First-principles data

crystal, symmetry, method, result
W2TaScC4, Pnma, r²SCAN, theoretical density 12.25 g/cm³; energy relative to the most stable decomposition products 19 meV atom⁻¹; crystal binding energy relative to isolated atoms 7.78 eV per atom; DOS at EF 0.10 per eV per atom
OsRe2Nb5, I4/mmm, r²SCAN, bulk modulus 255 GPa